Calculated properties

With GGA-PBEsol, we obtain for SnTiO4 (Pmmm, #47) an isotropic shear modulus μ (Hill approximation) of 98.66 GPa and a Young's modulus (Voigt–Reuss–Hill average) of 255.8 GPa.